Simulation summary

NiRhTi₂Sb₂ in R3m, Ga at the Sb position (Ga_Sb) (next to 3 Ni, 1 Rh and 6 Ti), 1 in 8 / vdW-DF-cx / N(E) within ~0.4 eV of E_F 0.772 states/eV per atom
Nb₅Si₃ (pentaniobium trisilicide) in Fmmm, Au at the Nb position (Au_Nb) (11-fold site), 1 in 20 / TM / N(E) within ~0.4 eV of E_F 0.423 states/eV per atom
Au₅Ag₃Ca₂P₄ in Pm / MS-B86bl / N(E) within ~0.4 eV of E_F 0.187 states/eV per atom
ordered Hf₀.₅Zr₁.₅TaN₃ in Cm / PBEsol / N(E) within ~0.4 eV of E_F 0.335 states/eV per atom
NbBe₃ in R3̄m, neutral missing Be atom (V_Be) (site 3 of 3), 48-atom cell / LDA / N(E) within ~0.4 eV of E_F 0.387 states/eV per atom
MgY3O in R-3m / HSE06 / N(E) within ~0.4 eV of E_F 0.456 states/eV per atom
Ga₃AlPd₂Sc₃ in P6̄ / HSE06 / N(E) within ~0.4 eV of E_F 0.280 states/eV per atom
δ-SnAu in P6₃/mmc / WC / N(E) within ~0.4 eV of E_F 0.347 states/eV per atom
SrZn2AlSi in I4mm, neutral Sr vacancy, 25-atom cell / r²SCAN+SOC / N(E) within ~0.4 eV of E_F 0.277 states/eV per atom
ordered MoReS₂.₅Te₁.₅ in Pm, neutral missing Te atom (V_Te) (site 3 of 3), 48-atom cell / rVV10 / N(E) within ~0.4 eV of E_F 0.441 states/eV per atom
Al₄NiCoIr₂ in P4/mmm, Fe at the Ni position (Fe_Ni), 1 in 4 / BLYP / N(E) within ~0.4 eV of E_F 0.377 states/eV per atom / spin polarisation of the electronic states near the Fermi level 10.39 % / total spin moment m_s of the cell 2.45 μB / maximum atom-resolved spin moment 0.522 μB
AlPt₇ in Fm3̄m, neutral missing Pt atom (V_Pt) (next to 12 Pt), 32-atom cell / vdW-DF-cx / N(E) within ~0.4 eV of E_F 1.050 states/eV per atom
Mg3Y3Au2Ga in P-62m, neutral Au-on-Y antisite, 27-atom cell / mBEEF / N(E) within ~0.4 eV of E_F 0.594 states/eV per atom
Ta5Si3 in Fmmm, Sn substituting for Si (site 1 of 3), 1 in 12 / HSE06 / N(E) within ~0.4 eV of E_F 0.289 states/eV per atom
Co₁₂Zr₂P₇ in P6̄, Sc at the Zr position (Sc_Zr) (18-fold site), 1 in 4 / optPBE-vdW / N(E) within ~0.4 eV of E_F 0.745 states/eV per atom / spin polarisation of the electronic states near the Fermi level -15.56 % / total spin moment m_s of the cell 9.967 μB / maximum atom-resolved spin moment 0.745 μB
Sr2MgGa3Sn4 in P-4m2, neutral Sn vacancy (site 3 of 3), 30-atom cell / HSE06 (remark: doubtful: a label or description may not fit the structure that was computed) / N(E) within ~0.4 eV of E_F 0.352 states/eV per atom
TaMo3Se8 in Imm2, Nb substituting for Mo (site 2 of 2), 1 in 6 / r²SCAN+D3(BJ) / N(E) within ~0.4 eV of E_F 0.454 states/eV per atom
MAX-phase AlTi₂N, Na at the Ti position (Na_Ti), 1 in 16 / PBEsol / N(E) within ~0.4 eV of E_F 0.435 states/eV per atom
Mo₈W₅Nb₃ in Cmmm, Zr at the Nb position (Zr_Nb) (site 1 of 2), 16.7% Zr / r2SCAN / N(E) within ~0.4 eV of E_F 0.507 states/eV per atom
Ni₅Pt₆P in Immm / BEEF-vdW / N(E) within ~0.4 eV of E_F 1.257 states/eV per atom / spin polarisation of the electronic states near the Fermi level -44.97 % / maximum atom-resolved spin moment 0.702 μB
VMoCr₂O₆ in R3 / HSE06 / N(E) within ~0.4 eV of E_F 0.001 states/eV per atom / maximum atom-resolved spin moment 2.386 μB
CaF2-type cobalt disilicide, Ge at the Co position (Ge_Co), 1 in 8 / PBEsol / N(E) within ~0.4 eV of E_F 0.234 states/eV per atom
Al₆Y in P4/nbm / LAK / N(E) within ~0.4 eV of E_F 0.257 states/eV per atom
Pt₂CaO₄ in P4₂/mmc, neutral missing Pt atom (V_Pt), 28-atom cell / r²SCAN+SOC / N(E) within ~0.4 eV of E_F 0.631 states/eV per atom